DFT results

Calculations on an O atom (bonded to 1 Ga and 2 Zn; 3.41 Å from the defect) at interstitial H (charge +1; as a hydroxyl; nearest metals Zn at 2.2 Å, Zn at 2.5 Å, Ga at 2.7 Å, Zn at 2.7 Å and Ga at 2.8 Å) in amorphous gallium zinc oxide with an atomic Ga:Zn ratio of 1:1 with r2SCAN meta-GGA (remark: not checked against measurements; a learned potential made the glass; includes a lasting rearrangement of the glass; without the cell's charged background, about 0.2 eV higher per unit of positive charge; with the core hole its sign may differ) yield an initial-state contribution to the O 1s binding energy shift from the average over O atoms in the defect-free film of 0.10 eV and an initial-state O 1s core-level binding energy shift relative to the same atom in the defect-free structure of 0.16 eV.